DFT results

We ran r²SCAN on Hf4ZnSnC2 [P-6m2] and found that its energy of formation is -0.76 eV per atom.